Task: estimate the r2SCAN result for LaYRe2CSi2 in Cm, No. 8.
Answer: average distance from the Re site to the atoms in its nearest-neighbour shell 1.943 Å